KMgBi (P4/nmm) by r²SCAN -> lowest zone-center optical phonon frequency (negative if imaginary) 57.94 1/cm
HfTaC2 (P4/mmm) by SevenNet-l3i5 (machine-learned potential) -> elastic constant C44 142.8 GPa